Calculated properties

Ta7MoN8 in Imm2
functional: r²SCAN
net spin moment: 0.00 μ_B/atom

Ta7PtB8 in Pmmn
functional: r²SCAN
net spin moment: 0.00 μ_B/atom

KSr2Si2PN6 in P21/c
functional: r²SCAN
net spin moment: 0.00 μ_B/atom

Ag5Au2In5(SO4)12 in P2/m
functional: HSE
net spin moment: 0.00 μ_B/atom

Cs2CdO2 in I4/mmm
functional: r2SCAN+rVV10
net spin moment: 0.00 μ_B/atom

chalcopyrite ZGP
functional: r2SCAN+rVV10
net spin moment: 0.00 μ_B/atom

K2Zr2SnO7 in Pnma
functional: r²SCAN
net spin moment: 0.00 μ_B/atom

Al38VN39 in P31m
functional: r2SCANh
remark: the magnetic order is undecided
net spin moment: 0.03 μ_B/atom

Sr2Ca2PtSbTe3 in P63/mmc
functional: r²SCAN
net spin moment: 0.00 μ_B/atom

La2HfN3 in P4/nmm
functional: r²SCAN
net spin moment: 0.00 μ_B/atom

ScRhZrRuTe2 in R3m
functional: r²SCAN
net spin moment: 0.00 μ_B/atom

Rb2AgTaO4 in P4/mmm
functional: r²SCAN
net spin moment: 0.00 μ_B/atom

Bi6Hf9Te16 in P3
functional: r2SCAN+rVV10
net spin moment: 0.00 μ_B/atom

MgNb8C6As4 in P2/m
functional: r²SCAN
net spin moment: 0.00 μ_B/atom

Ac2O3 in I-42d
functional: r²SCAN
net spin moment: 0.00 μ_B/atom

Cd29In2Se24S8 in P-42m
functional: r2SCAN+rVV10
net spin moment: 0.00 μ_B/atom